Q: What does r2SCAN+rVV10 give for a C atom (in CH3; bonded to 3 H, and to 2 Ru of the surface) of reacted SiMe3(NHSiMe3) (split into C5H16NSi2 (on Ru) and CH3 (on Ru)) on bare RuAl(110) (coverage 1.00 per nm²) (remark: other products may be lower)?
A: The shortest C-H bond distance is 1.09 angstrom, the maximum bond distance r_max(C–H) is 1.19 angstrom, the shortest adsorbate–surface C–Ru distance is 2.21 angstrom, the longest adsorbate–surface C–Ru bond is 2.28 angstrom and the height above the topmost non-hydrogen atom of the adsorbate-free surface is 1.9 angstrom.

Task: estimate the PBEsol on HSE06 geometries result for a complex of a zinc substitutional and an interstitial iron atom (Zn_Si–Fe_i) in diamond cubic silicon (charge -1, spin 3/2, about C3v symmetry, nucleus: Si with 3 Si at 2.34 to 2.37 Å, 1 Zn at 2.42 Å and 1 Fe at 2.65 Å, 2.65 Å from the atom with the most spin, mean of 3 alike) (remark: the isotropic part lacks core polarization).
Answer: isotropic ²⁹Si hyperfine parameter A_iso -15.2 MHz and b(²⁹Si) (A∥ = a + 2b) -2.90 MHz

Q: What does r2SCAN+rVV10 give for adsorption system of Cr(CO)6 on hydroxylated HfO2(-111) (monoclinic phase), 2.3 terminal and 2.3 bridging OH nm^-2 (coverage 0.76 per nm², intact) (remark: not checked against measurements; a bond of the surface opens)?
A: The E_ads (negative for stable adsorption) is -1.23 eV.

Q: What does r2SCAN give for antimony at the aluminum position (SbAl) in zinc blende aluminum arsenide [F-43m, #216]?
A: The antimony Bader net charge at a total defect charge of +2 is 0.60 e, the antimony Bader net charge at a total defect charge of +1 is 0.58 e and the antimony Bader net charge at a total defect charge of 0 is 0.57 e.

Task: estimate the PBEsol (partly with r2SCAN force constants) + T-matrix and Boltzmann transport result for vanadium at the germanium position in zinc blende GeSi (ordered model, charge -1, 2 unpaired electrons, no free-carrier scattering) (remark: the same calculation in r2SCAN missed its lab check on dopants that give free carriers; leaves out scattering by the defect's spin or reorientation; from a small supercell, whose images affect the defect strongly; the real, disordered material conducts heat much less well).
Answer: kL (300 K, defect conc. 1e17 cm⁻³) 108 W/(m·K), lattice thermal conductivity (LTC) with 1 × 10^18 defects/cm^3 at T = 300 K 105 W/(m·K), phonon thermal conductivity at 300 K and a defect density of 1 × 10¹⁹ cm⁻³ 86.4 W/(m·K), 300 K lattice thermal conductivity at a defect density of 1E20 cm-3 45.4 W/(m·K) and phonon thermal conductivity at 300 K and a defect density of 1 × 10²¹ cm⁻³ 17.4 W/(m·K)

Task: estimate the r2SCAN result for an O atom (of a hydroxyl; neighbours Ga at 1.88 Å (which has 4 O), Ga at 1.99 Å (5 O); H at 0.974 Å; 0.97 Å from the defect) at an O vacancy holding two H (charge +2; as one H on metal and a hydroxyl; the missing O was bonded to 3 Ga; nearest metals Ga at 1.8 Å, Ga at 1.9 Å, Ga at 2.2 Å, Ga at 3.4 Å and Ga at 3.7 Å) in amorphous GaZnO_x (Ga/Zn = 5/1) (remark: not checked against measurements; a learned potential made the glass; without the cell's charged background, about 0.2 eV higher per unit of positive charge; with the core hole its sign may differ).
Answer: O 1s binding energy shift without final-state effects, relative to the O average in the defect-free film 1.05 eV and initial-state ΔBE(O 1s) vs. the same atom without the defect 1.74 eV

Task: estimate the r2SCAN+rVV10 result for SiMe3(NMe2) adsorbed on a free sheet of graphene (coverage 0.77 per nm², intact).
Answer: deformation energy of the surface 0.00 eV, molecular deformation energy on adsorption 0.01 eV, interaction term of the adsorption energy, with adsorbate and surface in their deformed geometries -0.54 eV and nonlocal dispersion component of E_ads -0.36 eV

Q: What does ωB97M-V//ωB97X-D3(BJ) give for the gas-phase dissociative ionization e⁻ + Hf(MeCp)2Me → Hf(MeCp)2⁺ + CH3 + 2 e⁻ (remark: not checked against measurements)?
A: The thermochemical threshold Eth(0 K) is 8.42 eV.